According to r2SCAN, Lu2ZrO5 (space group Cmcm) has a formation energy of -3.78 eV per atom. At the vdW-DF-cx level, rhombohedral MoMg3O6 (space group No. 146) shows a formation energy of -2.54 eV per atom. According to r2SCAN+rVV10, monoclinic AgSbBr4 (space group No. 15) has a formation energy of -0.57 eV per atom. At the r2SCAN+rVV10 level, La4IrGa3 (space group Pmm2) shows a formation energy of -0.69 eV per atom. At the rev-vdW-DF2 level, rhombohedral In3Te4 (space group No. 166) shows a formation energy of -0.28 eV per atom. According to PBEsol, V3Cr4 (space group R3m) has a formation energy of -0.07 eV per atom. According to r2SCAN, LiIr (space group P-6m2) has a formation energy of -0.26 eV per atom. According to r2SCAN, orthorhombic Rh6MnMg5 (space group No. 65) has a formation energy of -0.47 eV per atom. According to r2SCAN+rVV10, trigonal LuLi3P2 (space group No. 164) has a formation energy of -1.12 eV per atom. At the r2SCAN level, omega-phase Ti shows a formation energy of 0.00 eV per atom. At the r2SCAN level, tetragonal CdRb2GeTe4 (space group No. 121) shows a formation energy of -0.74 eV per atom. According to HSE06, rhombohedral Al6C3N2 (space group No. 166) has a formation energy of -0.56 eV per atom. At the r2SCAN level, ZrCo2Si2 (space group I4/mmm) shows a formation energy of -0.74 eV per atom. At the HSE06 level, tetragonal VMg4O5 (space group No. 87) shows a formation energy of -2.73 eV per atom. At the HSE06 level, Tl2TiO3 (space group Pnma) shows a formation energy of -1.95 eV per atom. According to r2SCAN, AgAlSnS4 (space group P4322) has a formation energy of -0.72 eV per atom. At the r2SCAN level, orthorhombic MnZrSi2 (space group No. 71) shows a formation energy of -0.65 eV per atom. According to r2SCAN+rVV10, ZnAlSbTe (space group R3m) has a formation energy of -0.38 eV per atom. At the HSE06 level, KNaTiO3 (space group C2/c) shows a formation energy of -2.54 eV per atom. At the r2SCAN level, monoclinic Ni2Y5 (space group No. 15) shows a formation energy of -0.22 eV per atom. According to HSE06, LiNbO2 (space group P63/mmc) has a formation energy of -2.49 eV per atom. At the r2SCAN level, tetragonal V16NiBi15O64 (space group No. 119) shows a formation energy of -2.07 eV per atom. According to r2SCAN, hexagonal NiTb2As2 (space group No. 194) has a formation energy of -1.43 eV per atom. According to r2SCAN+rVV10, orthorhombic Zn2CdTe3 (space group No. 44) has a formation energy of -0.52 eV per atom.